1. C38H34N6 [P-1]: r²SCAN with spin–orbit coupling spin-orbit-induced spin splitting in the valence band 0.00 meV, valence-band spin-splitting strength αv 0.00 eV Å, SOC-induced conduction-band spin splitting 0.00 meV, conduction-band spin-splitting coefficient α 0.00 eV Å
2. CeVO4Cl [C2/m]: r²SCAN with spin–orbit coupling spin-orbit-induced spin splitting in the valence band 0.00 meV, valence-band spin-splitting strength αv 0.00 eV Å, SOC-induced conduction-band spin splitting 0.00 meV, conduction-band spin-splitting coefficient α 0.00 eV Å
3. Sr4SbAsI2 [P2/m]: r²SCAN with spin–orbit coupling spin-orbit-induced spin splitting in the valence band 0.00 meV, valence-band spin-splitting strength αv 0.00 eV Å, SOC-induced conduction-band spin splitting 0.00 meV, conduction-band spin-splitting coefficient α 0.00 eV Å
4. Rb2LiBiCl6 [Fm-3m]: r²SCAN with spin–orbit coupling spin-orbit-induced spin splitting in the valence band 0.00 meV, valence-band spin-splitting strength αv 0.00 eV Å, SOC-induced conduction-band spin splitting 0.00 meV, conduction-band spin-splitting coefficient α 0.00 eV Å